Calculated properties

r2SCAN gives Ag3 Hg2 In1 [P2/c] a spin polarisation of the current, negative for the minority spin of 0.00 %, a lowest plasma frequency of any direction of 6.84 eV, a highest plasma frequency of any direction of 7.80 eV, a resistivity times mean free path of 11.7 10⁻¹⁶ Ω m², a resistivity times mean free path, along the best axis of 10.2 10⁻¹⁶ Ω m² and a resistivity times mean free path, along the worst axis of 13.0 10⁻¹⁶ Ω m².